Computed values

Zn3AuMg2 (space group R-3m) was studied in DFT-HSE06, where its calculated electronic band gap equals 0.00 eV. Within DFT-r2SCAN, Mg2La2Ag3AuGa2 (space group C2) is found to have a mean Ga-site bond distance (CN = 8) of 2.871 Å. Rh2BaGeAs (space group I4mm) was studied in vdW-DF2, where its ΔE_f equals -0.75 eV/atom. CdRu2Hf (space group P4/mmm) was studied in DFT-PBEsol, where its calculated electronic band gap equals 0.00 eV. MnMoAl (space group P4/nmm) was studied in DFT-PBEsol, where its V/N equals 13.3 Å^3/atom. Within DFT (LDA), Al3HgZn2Sc6 (space group Cmmm) is found to have an electronic DOS in a window of about ±0.4 eV centered on the Fermi energy of 0.682 states/eV per atom. NiSiGe (space group Pmn21) (on the lattice of PtSiGe) was studied in DFT-r2SCAN, where its electronic DOS in a window of about ±0.2 eV centered on the Fermi energy equals 0.445 states/eV per atom. GaAl2Mn6V3 (space group Immm) was studied in DFT-r2SCAN (remark: doubtful), where its ΔE_f equals -0.36 eV/atom. PbLi2Se3 (space group Imm2) was studied in DFT-PBEsol, where its ΔE_f equals -0.65 eV/atom. Co2PtSi2 (space group P4/mbm) was studied in DFT-PBEsol, where its bulk modulus K equals 245 GPa. Within AM05, YZnAsO (space group P4/nmm) (remark: doubtful: it includes the strain energy of another functional's geometry) is found to have a ΔE_f of -1.85 eV/atom. stannite SnHgCu2Se4 ([001]–[110] shear strain: +4.5%) was studied in DFT-PBEsol, where its E(ε) − E(0) equals 4.541 meV/atom and its τ equals 1.331 GPa. Within PBEsol+D3, Na3Rb2CsP2 (space group R-3m) (remark: doubtful: it includes the strain energy of another functional's geometry) is found to have a ΔE_f of -0.24 eV/atom. Within r²SCAN0, AlBAs2 (space group P-4m2) is found to have a V/N of 17.7 Å^3/atom. Within PET-MAD-S 1.6 (machine-learned potential), MgCd6S7 (space group R3m) is found to have a ΔE_f of -0.95 eV/atom. In2Co3Ge2 (space group Immm) was studied in DFT (LDA), where its electronic DOS in a window of about ±0.2 eV centered on the Fermi energy equals 0.604 states/eV per atom. GaTi4O2S (space group P-6m2) was studied in DFT-PBEsol, where its electrical resistivity at 300 K equals 145.2 μΩ-cm. GaBP2 (space group Cm) was studied in GAM, where its directional harmonic mean hole mass ⟨1/m_h*⟩⁻¹ equals 0.370 m_0 and its ΔH_mix relative to BP (P63mc) and GaP (P63mc) equals 269.6 meV/atom. Within WC, KMg4SbBi2 (space group P4/mmm) (under uniaxial strain of +1.6% in the [001] direction) (remark: without LO-TO splitting) is found to have a top zone-centre optical mode of 261 cm^-1. SnCu2Sb2 (space group R-3m) was studied in PET-OMat-S (machine-learned potential), where its V/N equals 21.6 Å^3/atom. Within PET-MAD-S 1.6 (machine-learned potential), Al2GaBN4 (space group I-4) ((001)-plane biaxial strain: -1%) is found to have an E(ε) − E(0) of 2.150 meV/atom and a mean in-plane stress (negative in compression) of -3.746 GPa. Within DFT-r2SCAN, HgCd5STe5 (space group P3m1) (remark: doubtful) is found to have a directionally averaged lattice thermal conductivity κ_L at 300 K of 1.564 W m⁻¹ K⁻¹, a κ_lat ⊥ c at 300 K of 1.728 W m⁻¹ K⁻¹ and a lattice thermal conductivity (κ_xx + κ_yy + κ_zz)/3 at 300 K with one isotope per element of 1.576 W m⁻¹ K⁻¹. Hg4STe3 (space group Cm) was studied in DFT-r2SCAN (remark: without LO-TO splitting), where its top zone-centre optical mode equals 240 cm^-1. Au2AsPS8 (space group C2) was studied in r²SCAN+D3(BJ), where its lowest optical-branch frequency at the BZ center (negative for an imaginary mode) equals 69.49 cm^-1.